gaseous AlH2(SiMe3), name: dihydrido(trimethylsilyl)aluminium; binary-encounter-Bethe (BEB) theory on Hartree-Fock orbitals with an ωB97M-V threshold (remark: not checked against measurements); electron-impact total ionization cross section (TICS) at 70 eV 16.3 Å²; electron-impact total ionization cross section (TICS) at 100 eV 15.3 Å²; electron-impact total ionization cross section (TICS) at 200 eV 11.6 Å²; electron-impact total ionization cross section (TICS) at 500 eV 6.56 Å²; electron-impact total ionization cross section (TICS) at 1000 eV 3.92 Å²